Simulation summary

Crystal, System, Theory, Remark, O Bader charge (ground state) [e], "Bader charge on O in the core-hole state, including the charge of the hole [e]"
am-HfO2 with a surface F concentration of 6.7 at./nm², "surface O atom (bonded to 3 Hf, and to Ga of the adsorbate; 3.2 Å below the adsorbate-free surface's top heavy atom) beside intact adsorbed GaMe3, adsorbed at a surface density of 0.84 × 10¹⁴ per cm²", r²SCAN on r²SCAN+rVV10 geometries, "one small patch, and a learned potential made the glass; the surface is metastable, as it has a lower form", -1.35, -0.83